With HSEsol, we obtain for Mg16Sn16SbAs16P15 [C2] a computed energy gap of 1.62 eV.

With HSE, we obtain for Tl₂TeS₄ [C2/m] a computed energy gap of 1.13 eV.

Calculations on Sr₂ZnAsP [Pmmn] with DD-r2SCANH with spin-orbit coupling yield a computed energy gap of 0.96 eV.

Calculations on Zr₂TiN₃ [Immm] with r²SCAN yield a computed energy gap of 0.00 eV.

Calculations on monoclinic LiYO2 [P21/c] with HSE yield a computed energy gap of 5.80 eV.

With r2SCANh, we obtain for YBi₂₄Ga₇O₄₈ [Cm] a computed energy gap of 3.37 eV.

Calculations on CaGaGeH [P3m1] with HSE yield a computed energy gap of 0.95 eV.

With r²SCAN, we obtain for BaSrZrSnO6 [F-43m] a computed energy gap of 5.01 eV.

With HSE, we obtain for Ruddlesden-Popper Ba2ZrO4 [I4/mmm] a computed energy gap of 4.61 eV.

Calculations on Lu₃AlO₆ [R3̄] with HSE yield a computed energy gap of 6.13 eV.

Calculations on HfMo₂O₈ [P2₁3] with HSE yield a computed energy gap of 5.00 eV.

With evGW0, we obtain for Hf₂ZrN₄ [Cmcm] a computed energy gap of 0.73 eV.

Calculations on Ca₄Zr₃O₁₀ [Pbca] with HSE yield a computed energy gap of 5.68 eV.

With DD-RSH-CAM with spin-orbit coupling, we obtain for Ag2HgO2 [P43212] a computed energy gap of 1.72 eV.

Calculations on BaBe₂N₂ [I4/mcm] with HSE yield a computed energy gap of 2.31 eV.

With HSE, we obtain for Tl₂ZnSiTe₄ [I4̄2m] a computed energy gap of 0.98 eV.

With r²SCAN, we obtain for YFe₃Al₂ [Cmmm] a computed energy gap of 0.00 eV.

Calculations on Cu₂SiTe₃ [Cc] with r2SCANh yield a computed energy gap of 0.94 eV.

Calculations on K₂ZnSnTe₄ [I4̄2m] with HSE yield a computed energy gap of 1.28 eV.

Calculations on Sr4(CN2)N2 [Pnma] with evGW0 yield a computed energy gap of 2.49 eV.

Calculations on Ba4PtSn11O16 [Pm] with HSE yield a computed energy gap of 1.43 eV.

With HSE, we obtain for monoclinic Y₂O₃ [C2/m] a computed energy gap of 5.61 eV. In experiments on Y2O3 (Ia-3), the band gap is 5.5 eV.

Calculations on rock-salt YAs [Fm-3m] with r2SCAN+rVV10 yield a computed energy gap of 0.00 eV.

Calculations on La₂ICl₅ [Pm] with HSE yield a computed energy gap of 4.68 eV.

Calculations on V₄Ni₅ [I4/mmm] with r²SCAN yield a computed energy gap of 0.00 eV.

Calculations on GaMoO₄ [I4₁md] with r2SCAN+U+rVV10 yield a computed energy gap of 2.18 eV.

Calculations on TaSbO₄ [Pnna] with HSE yield a computed energy gap of 4.16 eV. Measurements on TaSbO4 (phase not stated) find a band gap of 3.7 eV (powder).

Calculations on MoAs₂O₆ [Aea2] with HSE yield a computed energy gap of 2.51 eV.

Calculations on Ca₂Ga₂Se₂S₃ [P3̄m1] with r2SCAN+rVV10 yield a computed energy gap of 1.31 eV.

Calculations on BaTi₆O₁₃ [P1̄] with DD-r2SCANH with spin-orbit coupling yield a computed energy gap of 4.70 eV.

With HSE, we obtain for DyPaO₄ [I4₁/amd] (remark: 4f levels left out) a computed energy gap of 4.45 eV.

With HSE, we obtain for SmZnPO [R-3m] (remark: 4f levels left out) a computed energy gap of 2.03 eV.